With r2SCAN+rVV10, we obtain for Al-doped tetragonal (P42/nmc) Hf0.75Zr0.25O2 with Al on 6.25% of cation sites and compensating vacancies on 1.56% of O sites (stress-free, one quasi-random Hf23Zr7Al2O63 cell) (remark: this method missed its lab check; the tetragonal cell is distorted, and is tetragonal only on average; the cell is held, and may deform if free) a mean static relative permittivity at constant strain of 43.1, a lowest principal static κ at fixed strain of 20.9, an intermediate principal value of the clamped static dielectric tensor of 44.3 and a greatest principal value of the static relative permittivity tensor at zero strain change of 64.2.
Calculations on polar orthorhombic (Pca21) HfO2 with Sn on 6.25% of the cation sites ((001) film at 0% biaxial strain, one quasi-random Hf30Sn2O64 cell) with DFT-LDA (remark: not checked against measurements) yield a mean static relative permittivity at constant strain of 21.0, a static dielectric constant perpendicular to the film plane at constant strain of 21.2, a mean optical dielectric constant of 5.16, an εaa(0) at fixed strain, a being the long axis of 18.7, a constant-strain static dielectric constant, b-axis component of 23.0 and an εcc(0) at fixed strain, c being the polar axis of 21.2.